Computed values

compound & space group & measured & functional & remark & formation energy per atom [eV atom⁻¹] \\
\hline
Y2GeMoS8 & I-4m2 & - & DFT (PBEsol) & - & -1.0 \\
orthorhombic B1 Pd3 & Pnma & - & DFT (PBEsol) & - & -0.3 \\
LiGaVS4 & Imma & - & DFT (PBE) & doubtful: it includes the strain energy of another functional's geometry & -0.8 \\
monoclinic Cu1 Hf2 & C2/m & - & r2SCAN meta-GGA & doubtful: it includes the strain energy of another functional's geometry & -0.1 \\
ZrSnN2Cl2 & C2/m & - & PBE+D3(BJ) & - & -1.1 \\
HfOS & P213 & - & PW91 & doubtful: it includes the strain energy of another functional's geometry & -2.6 \\
orthorhombic Hf1 N4 Si1 Zr1 & I2$_{1}$2$_{1}$2$_{1}$ & - & DFT (PBEsol) & - & -1.4 \\
AuCu3 & P-6m2 & AuCu3 (L12, Pm-3m): formation enthalpy = -26.8 kJ/mol & SCAN & doubtful: it includes the strain energy of another functional's geometry & 0.1 \\
ScGaAl2O6 & R3 & - & MACE-MPA-0 (machine-learned potential) & - & -3.0 \\